Calculated properties

When Li5H4F [C2/m] is calculated with HSE, the volume is 8.0 Å³ per atom.
When GdNiAs [P63/mmc] is calculated with SevenNet-0 (machine-learned potential), the energy of formation is -1.07 eV per atom.
When Ta2RhPd [P4/mmm] is calculated with HSE, the calculated band gap is 0.00 eV.
When CuSbSe2 [Pnma] (on the lattice of CuSbS2) is calculated with vdW-DF2, the calculated band gap is 0.41 eV. Experiment gives unstrained CuSbSe2 (Pnma) an optical gap of 1.05 eV.
We ran optB88-vdW on Hg4SSeTe2 [Amm2] and found that its energy of formation is -0.24 eV per atom.
When SnSi6C [P-42m] (+2.4% biaxial (001) strain at constant perpendicular cell length) is calculated with BLYP, the energy relative to the unstrained cell is 12.47 meV/atom and the mean in-plane stress, positive in tension is 4.046 GPa.
We ran HSEsol on NiSn [P63/mmc] (+1.5% uniaxial strain along [0001], other dimensions held) and found that its density of states within about 0.2 eV of the Fermi level is 0.391 states/eV per atom, its mean Fermi velocity is 9.428 10⁵ m/s, its energy relative to the unstrained cell is 2.411 meV/atom and its uniaxial stress, positive in tension is 3.060 GPa.
When CaPd3B [P4mm] (+4.5% shear strain between [001] and [110]) is calculated with HSE12s (remark: without LO-TO splitting), the top optical phonon is 458 cm⁻¹.